| crystal | space group | system | theory | remark | result |
|---|---|---|---|---|---|
| InP | F-43m | in shear on (111) along [1-10], other stresses relaxed | HSE06 on r2SCAN geometries | on a coarse k-mesh that may miss the band edges | E<sub>g</sub> at the highest stress reached with r2SCAN 0.25 eV |
| the reaction Si2Cl6* → 2 SiCl3* on Si-terminated Mo5Si3(110) | - | - | optB88-vdW//rev-vdW-DF2 | the same calculation in rev-vdW-DF2 missed its lab check; the path may rise further; a lower path, on which other bonds change too, may exist; only an estimate, as no saddle converged | transition-state energy relative to the adsorbed reactant 0.70 eV; transition-state energy referenced to the vapour-phase reactant 0.01 eV |
| CH<sub>2</sub>CHC(CCH)CHC on the (10-15) surface of ruthenium | - | - | rev-vdW-DF2 | this method missed its lab check | ΔE<sub>f</sub> [CH<sub>4</sub>(g)/H<sub>2</sub>(g) reference] 5.62 eV |
| amorphous Si<sub>3</sub>N<sub>4</sub> with 4.3 NH<sub>2</sub> and 4.3 NH per 100 Å² of surface | - | reaction N-H* + Hf(OiPr)4 → N-Hf(OiPr)3* + iPrOH (Hf(OiPr)4 = tetraisopropoxohafnium), 2.33 nm² cell | HSE06-D3(BJ)//r2SCAN+rVV10 | r2SCAN+rVV10 missed its lab check on barriers; its edge-sharing tetrahedra may be unusually reactive; one patch of a glass that a learned potential made; the slab has a lower form | reaction barrier from the adsorbed state 0.93 eV; transition-state energy referenced to the reactants at infinite separation -1.22 eV |
| splitting of AlCl(OH)⁺ in vacuum into neutral AlCl and the OH cation | - | - | ωB97M-V//ωB97X-D3(BJ) | not checked against measurements | dissociation energy D_0 8.73 eV |
| gas-phase ion-pair formation e⁻ + InCl3(NHMe2) → InCl3⁻ + HNMe2⁺ + e⁻ | - | - | ωB97M-V//ωB97X-D3(BJ) | not checked against measurements | 0 K thermochemical limit for the reaction 7.28 eV |
| lanthanum disilicide | I4<sub>1</sub>/amd | off-center Cl on the La site | RPBE + defect scattering theory | not checked against measurements; another form has nearly the same energy | direction-averaged residual resistivity per atomic percent in the dilute limit 23.3 μΩ cm per at.% |
| In<sub>2</sub>O<sub>3</sub> in the amorphous state | - | O atom (bonded to 4 In; 3.92 Å from the defect) at interstitial H (charge -1; as H on metal; nearest metals In at 1.8 Å, In at 2.0 Å, In at 2.5 Å, In at 3.3 Å and In at 3.7 Å) | HSE06 on r2SCAN geometries | such values missed their lab check; a learned potential made the glass; usually not the lowest form at this charge | ¹⁷O quadrupolar coupling constant C_Q -2.83 MHz |
| gaseous [ZnHMe]2 | - | - | PBE0-D3(BJ) | - | dipole moment μ 0.00 D; orbital energy of the HOMO -7.46 eV; computed E<sub>gap</sub> (HOMO-LUMO) 5.96 eV; ZPE 220.9 kJ mol⁻¹; entropy at 298 K and standard pressure 380 J/(mol K); strongest IR band position (harmonic) 1115 cm-1 |
| amorphous SiN:H network in which H makes up 20% of the atoms (Si<sub>44</sub>N<sub>62</sub>H<sub>26</sub> cell) | - | one H2O molecule | transition-state theory on r2SCAN+rVV10 | not checked against measurements; the glass is a bond-switching model; for the intact gas, which may also react with the glass; may be too low, as a cell with no path isn't counted; uncertain by an order of magnitude or more; a real film may be far more permeable; in some cells the gas reacts beyond the saddle | log10 of the permeation coefficient in mol/(m·s·Pa) (low-pressure limit, 200 °C, median of 4 cells) -30.1; log10 of the permeation coefficient in mol/(m·s·Pa) (low-pressure limit, 400 °C, median of 4 cells) -25.8 |
| diamond-cubic Ge | Fd-3m | vacancy of Ge next to a vacancy of Ge, at the measured lattice, charge -2, spin 1, about C2h symmetry, nucleus: Ge with 3 Ge at 2.48 to 2.52 Å, with the most spin, mean of 4 alike | HSE06 hybrid DFT | the ground state is unsure; probably depends on the cell's size | Voronoi atomic spin population ρ 0.152 electrons; site-projected net spin of s character (PAW sphere) 0.034 electrons; N<sub>p</sub>↑ − N<sub>p</sub>↓ in the atom's PAW sphere 0.058 electrons; N<sub>d</sub>↑ − N<sub>d</sub>↓ in the atom's PAW sphere 0.001 electrons |
| amorphous In-Ga-Zn-O (In:Ga:Zn = 5:1:3) | - | O atom (neighbours Ga at 1.82 Å (which has 4 O), Ga at 1.87 Å (3 O), Zn at 2.04 Å (5 O); 3.13 Å from the defect) at an O vacancy (charge 0; the missing O was bonded to 1 Ga and 2 Zn; nearest metals Ga at 1.6 Å, Zn at 1.7 Å, Zn at 1.8 Å, In at 3.0 Å and Ga at 3.4 Å) | LAK with a full core hole on r2SCAN geometries | such values missed their lab check; a learned potential made the glass | O K-edge NEXAFS onset shift referenced to the same atom without the defect -1.10 eV; O K-edge NEXAFS centroid shift referenced to the same atom without the defect 0.21 eV |
| indium nitride | P6<sub>3</sub>mc | inversion boundary (IDB* model) with (10-10) boundary plane, under 3% compressive strain along the plane's normal, counting the work against that constant stress, repeated every 30 Å | TASK on r2SCAN geometries | not checked against measurements; a shift away from the gap comes only from the repetition | computed decrease in band gap -0.018 eV; valence band maximum relative to that of the perfect crystal 0.005 eV; conduction band minimum relative to that of the pristine bulk 0.022 eV |
| V_O + F near the interface of a-HfO<sub>2</sub> on a-In<sub>2</sub>O<sub>3</sub> | - | 2.0 Å into the amorphous HfO2 from interface 1 | HISS | one site in one model; shallow levels aren't counted | stable charge q between the valence and conduction band edges of a-In<sub>2</sub>O<sub>3</sub> 1 e |
| hydrolytic cleavage of the silicon–germanium bond of the SiGe model compound SiH<sub>2</sub>(OH)-GeH<sub>3</sub> by H2O in an aqueous medium | - | 3 further explicit waters, in pure water, associative path | DLPNO-CCSD(T)/CBS//B3LYP-D4 plus ωB97M-V/SMD solvation | this method missed its lab check; the change with temperature is unreliable; ωB97M-V's barriers for Ge and SiGe are far above those from measured etch rates | decadic logarithm of the Eyring–Polanyi rate per bond in s⁻¹ at 80 °C in neat water -3.4; decadic logarithm of the Eyring–Polanyi rate per bond in s⁻¹ at 160 °C in neat water -1.9 |
| V_N near the Si<sub>3</sub>N<sub>4</sub>/Al<sub>0.25</sub>Ga<sub>0.75</sub>N interface on the polar faces of Al<sub>0.25</sub>Ga<sub>0.75</sub>N | - | 2.3 Å into the amorphous Si3N4 from interface 2, the N face, (000-1), of Al0.25Ga0.75N against Si3N4, at a site bonded to 3 Si | HSE06 hybrid DFT | one site in one model; one charge is only metastable; the glass itself may hold the carrier; the defect moves or rebonds away from this site; includes a wider rearrangement of the stack; a lower state of another sort isn't counted; not converged with the cell's size; this method missed its lab check; includes rebonding | vertical charge transition level above the Al<sub>0.25</sub>Ga<sub>0.75</sub>N VBM (charge +2 → +3) 1.44 eV; mass-weighted displacement ΔQ between charge states +3 and +2 18.8 amu^½ Å |
| AlCl3 adsorbed on the bare (111) facet of Al | - | coverage 0.91 per nm², intact | r2SCAN+rVV10 | this method missed its lab check; counts from the monomer, though the vapour can be largely dimers | binding energy to the surface (negative if bound) -1.22 eV |
| gaseous [V(OH)4]2 | - | - | r2SCAN-D4//PBE0-D3(BJ) | a ground state's spin is unsure | E(BS singlet) − E(triplet) 0.3 kJ mol⁻¹ |
| MgSiO<sub>3</sub> in the amorphous state | - | reaction Mg-O + HF → Mg-F + H-O of one molecule with one Mg-O bond, at one 2.02 Å bond picked for a low product, with the attacked Mg bonded to 5 O, and the leaving O to 1 Si and 2 Mg at angles of 91° and 137° to the bond, with the molecule beside it, before it reacts | r2SCAN+rVV10 | a learned potential made the glass; other bonds change too | d(Mg–O) between the attacked and leaving atoms 2.04 Å; r(Mg_attacked–F_molecule) 1.93 Å; separation of the migrating hydrogen from the molecule-derived fluorine 1.19 Å; leaving O–transferred H separation 3.74 Å |
| 4H-SiC (P63mc) with Ga on 2.78% of the C sites (1.3×10²¹ cm⁻³) | - | periodic array of neutral dopants, site beside 4 Si (hexagonal), at the undoped r2SCAN lattice, site symmetry 3m, no spin-orbit coupling | HSE06 on r2SCAN geometries | not checked against measurements; another form is close in energy, and other methods may prefer it | ΔE<sub>CBM</sub> (doped minus undoped, host cores aligned) 0.003 eV; Bloch character retained by the conduction band edge 95 %; Ga contribution to the conduction band minimum 3.9 %; difference in conduction band edge energy between spin channels (minority minus majority) 0.012 eV |
| substitutional In at the Ni site 0.2 Å below the Al/Ni-terminated NiAl(110) surface | - | In relaxes off the site | rev-vdW-DF2 | this method missed its lab check on pure metals | E<sub>sub</sub> (In from InH<sub>3</sub>(g) − 3/2 H<sub>2</sub>(g), Ni to FM bulk Ni) -1.79 eV; impurity segregation energy, E(this site) − E(same site type 4.2 Å deep) -2.94 eV |
| tantalum carbide (110) surface | Fm-3m | 15.8 Å slab, with a stepped cut in a cell of 4.46 × 6.31 Å, for the Ta atom 0.23 Å below the outermost atom | r2SCAN meta-GGA | may depend on the slab's thickness; r2SCAN probably overstates the clean faces' magnetism | Bader charge 1.81 e; d<sub>min</sub>(Ta-C) 2.017 Å |
| hydroxylated α-cristobalite SiO<sub>2</sub>(101) (single silanols, 4.9 OH/nm²) | - | band of the Si-O stretch of OH bonded to Hf and Si (mixed with the motion of the slab's own bonds; one mode per cell) at the reacting site after the step O-HfCl3* + N2H4 → O-HfCl2(NHNH2)* + HCl (earlier: HfCl4 binds at O-H and loses Cl as HCl), 1.6 nm² cell | r2SCAN+rVV10 | not checked against measurements; the product may have lower forms | per-cell infrared absorption intensity for light polarized normal to the surface 53 km/mol |
| amorphous In-Ga-Zn-O (In:Ga:Zn = 3:1:1) | - | O atom (of a hydroxyl; neighbours Ga at 2.04 Å (which has 5 O), In at 2.28 Å (5 O), In at 2.34 Å (6 O); H at 0.979 Å; 0.98 Å from the defect) at interstitial H (charge +1; as a hydroxyl; nearest metals Ga at 2.5 Å, Zn at 2.6 Å, In at 2.7 Å, In at 2.9 Å and In at 3.1 Å) | r2SCAN with a full core hole | such values missed their lab check; a learned potential made the glass | O K-edge NEXAFS onset shift referenced to the same atom without the defect 1.92 eV; O K-edge NEXAFS centroid shift referenced to the same atom without the defect 0.80 eV |